{"formula": "Gd5Mg3", "sg": "P4/mmm", "xc": "r2SCAN", "D(EF) [per eV per atom]": 0.70}
{"formula": "C24H32Cl4N8O2Pt", "sg": "P-1, triclinic", "xc": "r²SCAN+rVV10", "formation enthalpy [eV atom⁻¹]": -0.12}
{"formula": "Ca2GeN", "sg": "Cmcm, orthorhombic", "xc": "r2SCAN", "Ge-site Vzz [×10²¹ V/m²]": -6.42, "asymmetry parameter of the electric field gradient at Ge": 0.12, "Ge NQCC (absolute value) [MHz]": 30.4, "highest NQR transition frequency for Ge [MHz]": 5.06, "N-site Vzz [×10²¹ V/m²]": 0.96, "asymmetry parameter of the electric field gradient at N": 0.54}
{"formula": "barium magnesium hydride Ba2Mg7H18", "sg": "P-1, triclinic", "xc": "HSE06", "calculated smallest direct gap [eV]": 5.11, "calculated band-gap energy (incl. SOC) [eV]": 4.89}
{"formula": "FePd4Cu intermetallic", "sg": "Cmmm, orthorhombic", "xc": "r2SCAN", "unscreened plasma frequency [eV]": 5.53, "rms electron group velocity at EF [×10⁵ m/s]": 5.78, "figure of merit ρ0λ [×10⁻¹⁶ Ω m²]": 11.3, "minimum unscreened plasma frequency [eV]": 5.08, "largest principal plasma frequency [eV]": 5.83, "product of resistivity and electron mean free path along the most favourable axis [×10⁻¹⁶ Ω m²]": 10.1}
{"formula": "calcium zirconium tin nitride Ca3Zr2SnN6", "sg": "C2/m, monoclinic", "xc": "r2SCAN", "bulk elastic modulus [GPa]": 167}
{"formula": "barium iron oxide Ba2Fe6O11", "sg": "Pnnm, orthorhombic", "xc": "HSE06", "calculated band gap [eV]": 3.19}
{"formula": "olivine CoLiAsO4", "xc": "r²SCAN+U", "linear pressure coefficient of Eg [meV/GPa]": -10.6, "calculated volumetric deformation potential of the energy gap [eV]": 0.99, "calculated aV (lowest direct gap) [eV]": 0.99, "normalized volume derivative of the magnetic moment, (V/M)(dM/dV)": 0.04, "bulk modulus (K) [GPa]": 93.1}